Simulation summary

BeGe2Si28N40 (space group Pm) / DFT-r2SCAN / mass density: 3.39 g/cm^3 / cohesive energy E_c: 5.88 eV per atom